Task: estimate the DFT-HSE06 result for interstitial hydrogen in amorphous gallium zinc oxide (Ga:Zn = 5:1) (sample #3 (174 atoms), Fermi level at the CBM, relative to ½H2) (remark: a learned potential made the glass; not checked against measurements; includes a lasting rearrangement of the glass).
Answer: formation energy E_f at the most favorable site for OH with two neighboring trapped electrons at charge -1 0.20 eV

Q: What does DD-PBE0 give for an O vacancy in amorphous In-Ga-Zn oxide (In:Ga:Zn = 3:2:1) (174-atom sample no. 8, Fermi level at the conduction band minimum, against ½O2) (remark: a learned potential made the glass; not checked against measurements)?
A: The formation energy at the most stable site in charge state +2 is 2.93 eV and the formation energy at the most stable site in charge state 0 is 2.12 eV.

Q: What does HSE06 (relaxed in HSE06) give for O-vacancy defect in an a-In-Zn-O film composition of In:Zn = 1:5 (atomic) (sample #2 (150 atoms), Fermi level at the CBM, relative to ½O2) (remark: a learned potential made the glass; not checked against measurements)?
A: The formation energy at the most stable site in charge state +2 is 1.43 eV and the formation energy at the most stable site in charge state 0 is 2.59 eV.

Q: What does HSE06 (relaxed in HSE06) give for interstitial hydrogen in amorphous indium zinc oxide (In:Zn = 1:3) (sample #2 (153 atoms), Fermi level at the CBM, relative to ½H2) (remark: a learned potential made the glass; not checked against measurements; includes a lasting rearrangement of the glass)?
A: The formation energy E_f at the most favorable site for OH with two neighboring trapped electrons at charge -1 is 0.47 eV.

Q: What does DFT-r2SCAN give for an O vacancy in amorphous In2O3 (180-atom sample no. 5, Fermi level at the conduction band minimum, against ½O2) (remark: a learned potential made the glass; not checked against measurements)?
A: The formation energy at the most stable site in charge state +2 is 0.92 eV and the formation energy at the most stable site in charge state 0 is 2.59 eV.

Q: What does DFT-HSE06 give for H at an interstitial site in amorphous In-Ga-Zn oxide (In:Ga:Zn = 4:2:3 at. ratio) (sample #5 (168 atoms), Fermi level at the CBM, relative to ½H2) (remark: a learned potential made the glass; not checked against measurements)?
A: The formation energy at the most stable site in charge state +1 is -1.34 eV and the formation energy at the most stable site in charge state -1 (hydride only at charge -1) is 0.92 eV.

Task: estimate the HISS result for interstitial hydrogen in amorphous indium gallium oxide (In:Ga = 1:2) (sample #1 (180 atoms), Fermi level at the CBM, relative to ½H2) (remark: a learned potential made the glass; not checked against measurements; includes a lasting rearrangement of the glass).
Answer: formation energy E_f at the most favorable site for OH with two neighboring trapped electrons at charge -1 -0.60 eV

Task: estimate the DD-PBE0 result for O-vacancy defect in an a-Ga-Zn-O film composition of Ga:Zn = 1:2 (atomic) (sample #1 (156 atoms), Fermi level at the CBM, relative to ½O2) (remark: a learned potential made the glass; not checked against measurements).
Answer: formation energy at the most stable site in charge state +2 4.00 eV and formation energy at the most stable site in charge state 0 2.84 eV

Q: What does DFT-r2SCAN give for H at an interstitial site in amorphous In-Ga-Zn oxide (In:Ga:Zn = 5:1:6 at. ratio) (sample #1 (162 atoms), Fermi level at the CBM, relative to ½H2) (remark: a learned potential made the glass; not checked against measurements)?
A: The formation energy at the most stable site in charge state +1 is -1.42 eV and the formation energy at the most stable site in charge state -1 (hydride only at charge -1) is 1.10 eV.

Q: What does DD-PBE0 give for H at an interstitial site in amorphous In-Ga-Zn oxide (In:Ga:Zn = 2:2:1 at. ratio) (sample #7 (168 atoms), Fermi level at the CBM, relative to ½H2) (remark: a learned potential made the glass; not checked against measurements; includes a lasting rearrangement of the glass)?
A: The formation energy E_f at the most favorable site for OH with two neighboring trapped electrons at charge -1 is -0.38 eV.

Q: What does HISS give for H at an interstitial site in amorphous In-Ga-Zn oxide (In:Ga:Zn = 1:2:1 at. ratio) (sample #1 (171 atoms), Fermi level at the CBM, relative to ½H2) (remark: a learned potential made the glass; not checked against measurements)?
A: The formation energy at the most stable site in charge state +1 is -0.56 eV and the formation energy at the most stable site in charge state -1 (hydride only at charge -1) is 0.04 eV.

Q: What does DFT-HSE06 give for interstitial hydrogen in amorphous indium zinc oxide (In:Zn = 5:1) (sample #6 (174 atoms), Fermi level at the CBM, relative to ½H2) (remark: a learned potential made the glass; not checked against measurements; includes a lasting rearrangement of the glass)?
A: The formation energy E_f at the most favorable site for OH with two neighboring trapped electrons at charge -1 is 0.73 eV.

Task: estimate the DFT-r2SCAN result for O-vacancy defect in an a-In-Ga-O film composition of In:Ga = 2:1 (atomic) (sample #7 (180 atoms), Fermi level at the CBM, relative to ½O2) (remark: a learned potential made the glass; not checked against measurements).
Answer: formation energy at the most stable site in charge state +2 1.37 eV and formation energy at the most stable site in charge state 0 2.74 eV

Q: What does DD-PBE0 give for oxygen vacancy, low-density amorphous InGaZnO4, 4.75 g/cc (sample #7 (168 atoms), Fermi level at the CBM, relative to ½O2) (remark: a learned potential made the glass; not checked against measurements)?
A: The formation energy at the most stable site in charge state +2 is 4.30 eV and the formation energy at the most stable site in charge state 0 is 2.69 eV.

Task: estimate the DD-PBE0 result for O-vacancy defect in an a-In-Ga-O film composition of In:Ga = 1:5 (atomic) (sample #4 (180 atoms), Fermi level at the CBM, relative to ½O2) (remark: a learned potential made the glass; not checked against measurements).
Answer: formation energy at the most stable site in charge state 0 2.71 eV

Task: estimate the DFT-HSE06 result for O-vacancy defect in an a-In-Zn-O film composition of In:Zn = 1:2 (atomic) (sample #5 (156 atoms), Fermi level at the CBM, relative to ½O2) (remark: a learned potential made the glass; not checked against measurements).
Answer: formation energy at the most stable site in charge state +2 2.01 eV and formation energy at the most stable site in charge state 0 2.31 eV

Task: estimate the DFT-HSE06 result for O vacancy in amorphous In–Ga–Zn–O with a cation ratio In:Ga:Zn of 1:4:1 (sample #2 (174 atoms), Fermi level at the CBM, relative to ½O2) (remark: a learned potential made the glass; not checked against measurements).
Answer: formation energy at the most stable site in charge state +2 2.98 eV and formation energy at the most stable site in charge state 0 2.68 eV

Q: What does DD-PBE0 give for an O vacancy in amorphous In-Zn oxide (In:Zn = 1:1) (162-atom sample no. 3, Fermi level at the conduction band minimum, against ½O2) (remark: a learned potential made the glass; not checked against measurements)?
A: The formation energy at the most stable site in charge state +2 is 1.85 eV and the formation energy at the most stable site in charge state 0 is 2.61 eV.

Q: What does HSE06 (relaxed in HSE06) give for O vacancy in amorphous In–Ga–Zn–O with a cation ratio In:Ga:Zn of 10:1:1 (sample #4 (177 atoms), Fermi level at the CBM, relative to ½O2) (remark: a learned potential made the glass; not checked against measurements)?
A: The formation energy at the most stable site in charge state +2 is 1.15 eV and the formation energy at the most stable site in charge state 0 is 2.32 eV.

Task: estimate the DD-PBE0 result for an O vacancy in amorphous In-Ga oxide (In:Ga = 1:1) (180-atom sample no. 1, Fermi level at the conduction band minimum, against ½O2) (remark: a learned potential made the glass; not checked against measurements; corrected for the glass's own relaxation).
Answer: formation energy at the most stable site in charge state +2 2.51 eV

Q: What does DFT-HSE06 give for O vacancy in amorphous In–Ga–Zn–O with a cation ratio In:Ga:Zn of 2:1:3 (sample #1 (162 atoms), Fermi level at the CBM, relative to ½O2) (remark: a learned potential made the glass; not checked against measurements)?
A: The formation energy at the most stable site in charge state +2 is 0.97 eV and the formation energy at the most stable site in charge state 0 is 2.27 eV.

Q: What does HSE06 (relaxed in HSE06) give for interstitial H in amorphous In-Ga-Zn oxide (In:Ga:Zn = 2:1:1) (171-atom sample no. 6, Fermi level at the conduction band minimum, against ½H2) (remark: a learned potential made the glass; not checked against measurements)?
A: The formation energy at the most stable site in charge state +1 is -1.11 eV, the formation energy at the most stable site in charge state -1 (hydride only at charge -1) is 1.05 eV and the formation energy E_f at the most favorable site for OH with two neighboring trapped electrons at charge -1 is 0.80 eV.

Q: What does HSE06 (relaxed in HSE06) give for H at an interstitial site in amorphous In-Ga-Zn oxide (In:Ga:Zn = 3:1:1 at. ratio) (sample #4 (168 atoms), Fermi level at the CBM, relative to ½H2) (remark: a learned potential made the glass; not checked against measurements)?
A: The formation energy at the most stable site in charge state +1 is -1.08 eV and the formation energy at the most stable site in charge state -1 (hydride only at charge -1) is 0.92 eV.

Task: estimate the HSE06 (relaxed in HSE06) result for interstitial hydrogen in amorphous gallium zinc oxide (Ga:Zn = 1:5) (sample #5 (150 atoms), Fermi level at the CBM, relative to ½H2) (remark: a learned potential made the glass; not checked against measurements; includes a lasting rearrangement of the glass).
Answer: formation energy E_f at the most favorable site for OH with two neighboring trapped electrons at charge -1 -0.02 eV

Task: estimate the HISS result for an O vacancy in amorphous In-Ga-Zn oxide (In:Ga:Zn = 1:3:2) (168-atom sample no. 2, Fermi level at the conduction band minimum, against ½O2) (remark: a learned potential made the glass; not checked against measurements; corrected for the glass's own relaxation).
Answer: formation energy at the most stable site in charge state +2 3.57 eV

Q: What does HISS give for interstitial H in amorphous In-Sn-Zn oxide (In:Sn:Zn = 3:1:2) (145-atom sample no. 1, Fermi level at the conduction band minimum, against ½H2) (remark: a learned potential made the glass; not checked against measurements)?
A: The formation energy at the most stable site in charge state +1 is -0.83 eV and the formation energy at the most stable site in charge state -1 (hydride only at charge -1) is 0.69 eV.

Q: What does HISS give for O-vacancy defect in an a-Ga-Zn-O film composition of Ga:Zn = 1:1 (atomic) (sample #4 (162 atoms), Fermi level at the CBM, relative to ½O2) (remark: a learned potential made the glass; not checked against measurements; corrected for the glass's own relaxation)?
A: The formation energy at the most stable site in charge state +2 is 4.04 eV and the formation energy at the most stable site in charge state 0 is 3.20 eV.

Q: What does DFT-r2SCAN give for interstitial H in amorphous In-Ga-Zn oxide (In:Ga:Zn = 1:1:4) (156-atom sample no. 4, Fermi level at the conduction band minimum, against ½H2) (remark: a learned potential made the glass; not checked against measurements; includes a lasting rearrangement of the glass)?
A: The formation energy E_f at the most favorable site for OH with two neighboring trapped electrons at charge -1 is -0.52 eV.

Task: estimate the HISS result for O-vacancy defect in an a-In-Zn-O film composition of In:Zn = 2:1 (atomic) (sample #4 (168 atoms), Fermi level at the CBM, relative to ½O2) (remark: a learned potential made the glass; not checked against measurements).
Answer: formation energy at the most stable site in charge state +2 2.20 eV and formation energy at the most stable site in charge state 0 2.89 eV

Task: estimate the DFT-HSE06 result for O vacancy in amorphous In–Ga–Zn–O with a cation ratio In:Ga:Zn of 2:3:1 (sample #2 (174 atoms), Fermi level at the CBM, relative to ½O2) (remark: a learned potential made the glass; not checked against measurements).
Answer: formation energy at the most stable site in charge state +2 1.78 eV and formation energy at the most stable site in charge state 0 2.26 eV

Task: estimate the HISS result for interstitial hydrogen in amorphous gallium zinc oxide (Ga:Zn = 2:1) (sample #4 (168 atoms), Fermi level at the CBM, relative to ½H2) (remark: a learned potential made the glass; not checked against measurements).
Answer: formation energy at the most stable site in charge state +1 -0.11 eV and formation energy at the most stable site in charge state -1 (hydride only at charge -1) -0.28 eV

Q: What does DD-PBE0 give for interstitial hydrogen in amorphous indium gallium oxide (In:Ga = 3:1) (sample #6 (180 atoms), Fermi level at the CBM, relative to ½H2) (remark: a learned potential made the glass; not checked against measurements; includes a lasting rearrangement of the glass)?
A: The formation energy E_f at the most favorable site for OH with two neighboring trapped electrons at charge -1 is 0.04 eV.